Simulation summary

Crystal  Symmetry  Theory  Remark  net magnetization [μ_B/atom]
CaBi2O(BO3)2  Pnma  r2SCAN+rVV10  -  0.00
K5SbH3I  Pmc2_1  r2SCAN+rVV10  -  0.00
Mo2SiSe4S2  P2_1/c  DFT-r2SCAN  -  0.00
Ca2Hg5Cd5O10(OH)2Cl2  P2_1/m  HSE06+D3  -  0.00
Sc7Hf12TiMo4N24  P1  DFT-r2SCAN  -  0.00
Li10Ba2Cu19  P-6m2  DFT-r2SCAN  -  0.00
AcGaO3  Imma  DFT-r2SCAN  -  0.00
CoNiGa2Ge  P3m1  DFT-PBEsol  -  0.00
In2SiTe  I-42d  HSE06+D3  -  0.00
Ti4Ta2O13  C2/m  DFT-r2SCAN  -  0.00
Sr3WN4  Pmn21  r2SCAN+rVV10  -  0.00
Cs2Mo6Se3S3  P-3  r2SCAN+rVV10  -  0.00
Ba3GeO5  I4/mcm  DFT-HSE06  -  0.00
CsTa3SnSb2  C2/m  r2SCAN+rVV10  -  0.00
Cd4ZnBe3S8  Pc  r2SCAN+rVV10  -  0.00
CuMgSbO4  Imma  DFT-r2SCAN  -  0.00
BeAl4As4Te  Imm2  DFT-r2SCAN  -  0.00
Li8Th3ZrTe12  P2  DFT-r2SCAN  -  0.00
TiW4C5  Amm2  DFT-r2SCAN  the magnetic order is undecided  0.08
SrNb2Se4  Pmmn  DFT-r2SCAN  -  0.00
ZnNb5S12  P2/c  optB88-vdW  -  0.00
CsTa8Si8N20  P-6m2  r2SCAN+rVV10  the magnetic order is undecided  0.05
KZr2TiN4  R-3m  DFT-r2SCAN  -  0.00
LaCuAl3  C2/m  DFT-r2SCAN  -  0.00
Ag8Mg3PdSi4Se16  P-4m2  HSEsol  -  0.06
Ho2Cu3ScO6  P63/mcm  DFT-r2SCAN  4f moments left out  0.00
Na2Ca3(O2)4  C2/c  DFT-HSE06  -  0.00
Li2Hf3N4  R-3m  DFT-PBEsol  -  0.00
Rb3Lu2Sc7Te12  C2/m  r2SCAN+rVV10  -  0.00
SrCaCu2Al  Imm2  DFT-r2SCAN  -  0.00
RhPt2P6  Pbca  DFT-r2SCAN  -  0.00
Ca2SnO4  Pbam  DFT-r2SCAN  -  0.00